Simulation summary

According to r²SCAN, interstitial H near the interface of nitrided SiO2 on Si(110) (0.5 Å inside a-SiO<sub>2</sub> from interface 1, coordinated by 1 N (q = +1) or 1 Si (q = -1)) (remark: one site in one model; one charge is only metastable; the same calculation in HSE06 missed its lab check) has an energy of the +1/-1 charge transition level above the valence-band maximum of silicon of 0.98 eV.

According to TASK, a near-interface Si vacancy bearing 3 H atoms in the HfSiO<sub>4</sub>/Si(001) stack (in the silicon, 3.1 Å away from interface 1 with HfSiO<sub>4</sub>, top (001) face) (remark: one site in one model; the same calculation in HSE06 missed its lab check) has an energy of the +1/0 charge transition level above the valence-band maximum of silicon of 0.07 eV and an energy of the 0/-1 charge transition level above the valence-band maximum of silicon of 0.87 eV.